Calculated properties

[r2SCAN+U] MnFe₂F₉ [C2/c, #15]: calculated smallest direct gap = 1.76 eV
[HSE06+D3] AlTiSe₃ [P2₁/m, #11]: calculated smallest direct gap = 0.88 eV, mass density = 4.73 g/cm^3
[r2SCAN+U+rVV10] MnI₂Cl₈ [P4₂/n, #86]: calculated smallest direct gap = 2.05 eV
[HSE06] Ta2VO6 [P42/mnm]: calculated smallest direct gap = 1.63 eV, mass density = 8.11 g/cm^3, E_hull (compound itself excluded from the hull) = -47 meV per atom
[HSE06] Li₂Hf₂IrPtAlSn [I2₁2₁2₁, #24]: calculated smallest direct gap = 2.03 eV, calculated fundamental gap including spin–orbit effects = 1.62 eV
[r2SCAN+rVV10] Cs4Pb4B4Se13 [P1], no spin: calculated smallest direct gap = 1.97 eV
[HSE06] CdSiAsP [I2₁2₁2₁, #24]: calculated smallest direct gap = 1.86 eV, mass density = 4.54 g/cm^3, E_hull (compound itself excluded from the hull) = 7 meV per atom
[r2SCAN] MgTa₂O₅ [Pca2₁, #29]: calculated smallest direct gap = 0.81 eV
[r2SCAN+U+rVV10] Bi₂NiHfO₆ [R3, #146]: calculated smallest direct gap = 3.40 eV
[r2SCAN] Ag₂InAlO₄ [C2/m, #12]: calculated smallest direct gap = 0.79 eV
[HSE06] CsRb₃CaCr₃Br₆Cl₆ [R-3, #148]: calculated smallest direct gap = 2.36 eV
[r2SCANh] W3O8I2 [C2/c]: calculated smallest direct gap = 1.05 eV, calculated fundamental gap including spin–orbit effects = 0.83 eV, mass density = 6.47 g/cm^3, E_hull (compound itself excluded from the hull) = 10 meV per atom